{"formula": "potassium aurate (KAuO2)", "sg": "Cmcm", "case": "lattice fixed to that of KCuO2", "xc": "PBEsol", "lowest zone-center optical phonon frequency (negative if imaginary) [cm-1]": -25.29, "one-third of the trace of the high-frequency dielectric tensor": 3.607, "mean long-wavelength refractive index": 1.899}
{"formula": "lithium metathioborate (LiBS2)", "sg": "I-42d", "xc": "PBE", "average electron effective mass [m_e]": 0.43}
{"formula": "ZrSO5", "sg": "Pnma", "xc": "SevenNet-l3i5 (machine-learned potential)", "volume per atom [A^3/atom]": 16.6}
{"formula": "wurtzite-stannite MgCu2SiSe4", "case": "-3% strain applied along the [100] axis", "xc": "r2SCAN", "calculated band gap [eV]": 1.36}
{"formula": "Ba2ZrTiO6", "sg": "P4mm", "case": "started as Cm", "xc": "r2SCAN", "remark": "doubtful: it includes the strain energy of another functional's geometry", "total-energy difference E − E_P4mm [meV atom⁻¹]": -0.01}
{"formula": "titanium tin selenide (TiSnSe4)", "sg": "P-3m1", "xc": "SevenNet-l3i5 (machine-learned potential)", "remark": "doubtful: it includes the strain energy of another functional's geometry", "formation energy per atom [eV atom⁻¹]": -0.68}
{"formula": "TaZrN2", "sg": "P-6m2", "xc": "PBEsol", "volume per atom [A^3/atom]": 11.0}
{"formula": "AlSi2NbO8", "sg": "I-4m2", "xc": "PBE", "formation energy per atom [eV atom⁻¹]": -2.63}
{"formula": "Ga2Al2PSb3", "sg": "P-4m2", "xc": "PBEsol", "crystal density [g/cc]": 4.589, "average nearest-neighbor distance [Å]": 2.566, "cell length a [Å]": 4.219, "cell parameter along the c axis [Å]": 11.98, "average nearest-neighbor distance at the 4-coordinate P site [Å]": 2.454}
{"formula": "hexagonal-diamond germanium", "xc": "PBE", "bulk modulus [GPa]": 60, "lab value": "Ge (diamond structure, Fd-3m): bulk modulus 74.9 GPa (295 K)"}
{"formula": "Sn3GeSe4", "sg": "P4/mmm", "xc": "r2SCAN", "formation energy per atom [eV atom⁻¹]": -0.32}
{"formula": "normal spinel magnesium gallate", "xc": "GFN1-xTB (tight binding)", "volume per atom [A^3/atom]": 11.0}
{"formula": "Sc3BN4", "sg": "P3m1", "xc": "PET-OMat-S (machine-learned potential)", "volume per atom [A^3/atom]": 12.7}
{"formula": "BaPCl", "sg": "Cc", "case": "(001) plane strained biaxially by -3%", "xc": "HSE06@PBE", "calculated minimum direct band gap [eV]": 1.750}
{"formula": "scandium indium aluminum nitride (Sc2In3AlN6)", "sg": "Pm", "xc": "LDA", "remark": "doubtful: it includes the strain energy of another functional's geometry", "formation energy per atom [eV atom⁻¹]": -0.93}
{"formula": "In2YAlN4", "sg": "I-4", "xc": "PBEsol", "average electron effective mass [m_e]": 0.26}
{"formula": "calcium cobalt nickel arsenide (CaCoNiAs2)", "sg": "I-4m2", "xc": "PBEsol", "cell length a [Å]": 3.987, "cell parameter along the c axis [Å]": 10.02, "crystal density [g/cc]": 6.411, "average nearest-neighbor distance [Å]": 2.478}
{"formula": "SnSi7C8", "sg": "P3m1", "case": "(0001) plane strained biaxially by +1.2%", "xc": "r²SCAN+SOC", "harmonic average of the effective mass of holes over crystal directions [m_e]": 0.762}
{"formula": "Y2GeSiO7", "sg": "Cm", "case": "+0.75% uniaxial strain along [001]", "xc": "HSE06@PBE", "calculated minimum direct band gap [eV]": 6.170}
{"formula": "In", "sg": "Im-3m", "xc": "r2SCAN", "electronic DOS in a window of about ±0.2 eV centered on the Fermi energy [states/eV per atom]": 0.455, "elastic stiffness constant C11 [GPa]": 37.88, "elastic stiffness constant C12 [GPa]": 45.08, "elastic stiffness constant C44 [GPa]": 6.11}
{"formula": "yttrium indium gallium oxide (YIn2GaO6)", "sg": "R3", "xc": "PET-MAD-S 1.6 (machine-learned potential)", "bulk modulus [GPa]": 167}
{"formula": "Na2ClBr", "sg": "R-3m", "xc": "LDA", "crystal density [g/cc]": 3.006, "average nearest-neighbor distance [Å]": 2.789, "cell length a [Å]": 3.979, "cell parameter along the c axis [Å]": 19.50, "average nearest-neighbor distance at the 6-coordinate Na site [Å]": 2.815}
{"formula": "tungsten tin selenide (WSnSe4)", "sg": "Pmn21", "xc": "rev-vdW-DF2", "formation energy per atom [eV atom⁻¹]": -0.28}
{"formula": "CdBeSSe", "sg": "Pmm2", "xc": "HSE06+D3(BJ)-ATM+SOC", "calculated minimum direct band gap [eV]": 2.496}